DFT results

With r2SCAN+rVV10, we obtain for the (11-20) surface plane of Sn2AsTe (R3m) (4.1 Å thick) a work function of 4.8 eV. Calculations on the (1 0 0) surface plane of Ag2F5 (C2/c) (13.5 Å thick) with HSE06 yield a work function of 7.3 eV. With r2SCAN+D3(BJ)-ATM+SOC, we obtain for the (1 1 0) surface plane of Hf2TaMoSi2 (Pmc21) (9.7 Å thick) a work function of 3.2 eV. With PBEsol, we obtain for the (1 1 0) surface plane of Hf4CoAg (P4/mmm) (6.7 Å thick) a work function of 3.9 eV. Calculations on the (1 0 1) surface plane of PdNi2Al3 (P4/mmm) (8.3 Å thick) with PBEsol yield a work function of 4.5 eV. With r²SCAN, we obtain for a film with its surfaces parallel to the (100) planes of Sc2ZrIn (~13 Å thick ({110} of the parent tetragonal lattice), outermost Sc replaced by Li) a work function of 3.3 eV. Calculations on the (0 0 1) surface plane of WMo2Si6 (Fmmm) (13.6 Å thick) with SG4 yield a work function of 4.1 eV. With rev-vdW-DF2, we obtain for the (101) surface of VW (P4/nmm) (8.2 Å film) a work function of 4.4 eV. With PBEsol, we obtain for a neutral missing Se atom (site 2 of 3) in a sheet of ordered HfS0.5Se1.5 (cell size N_atoms = 36) a work function of 4.8 eV. Calculations on the (1 1 0) surface plane of ZrAg4 (I4/m) (18.5 Å thick) with HSE06 yield a work function of 4.4 eV. Calculations on the (100) surface of Fe4Pt2Pd3 (C2/m) (8.0 Å film) with r2SCAN+rVV10 yield a work function of 4.5 eV. With PBEsol, we obtain for the (100) surface of Fe5Co3 (I4/mmm) (5.9 Å film) a work function of 4.9 eV. With HSE06, we obtain for the (10-10) surface of PdAuSb2 (P-3m1) (7.4 Å film) (remark: doubtful) a work function of 4.8 eV. With r2SCAN+D3(BJ), we obtain for the (11-20) surface plane of Au3Ag2In4 (P3m1) (6.7 Å thick) a work function of 4.3 eV. With PBEsol, we obtain for the (110) surface of rock-salt ScSe (Fm-3m) (3.8 Å film) a work function of 3.3 eV. With vdW-DF3-opt1, we obtain for a (100) film of MgRh2Zn2 (about 14 Å thick (on the ordered crystal's own axes), with Cd for the outermost Zn) a work function of 4.4 eV. Calculations on the (1 1 0) surface plane of VW3 (Fm-3m) (8.8 Å thick) with mBEEF yield a work function of 4.8 eV. Calculations on the (1 1 0) surface plane of TiIr2In (P4/mmm) (8.4 Å thick) with r²SCAN yield a work function of 4.6 eV. With TASK, we obtain for the (10-10) surface plane of MgYRh (P-62m) (6.3 Å thick) a work function of 2.7 eV. With PBEsol, we obtain for the (1 1 0) surface plane of MoCoGa (F-43m) (5.9 Å thick) a work function of 4.5 eV. Calculations on the (1 0 0) surface plane of Ta8Pt (I4/mmm) (4.8 Å thick) with r²SCAN yield a work function of 3.7 eV. With r²SCAN, we obtain for the (1 0 0) surface plane of Co3Ni2O8 (C2/m) (8.9 Å thick) a work function of 5.6 eV. Calculations on the (010) surface of SrPdNiGa5 (Imm2) (10.7 Å film) with LDA yield a work function of 3.9 eV. Calculations on a nanosheet of SnB2O3F2 (P31m) (3-layer-thick film) with optB88-vdW (remark: doubtful) yield a work function of 10.2 eV.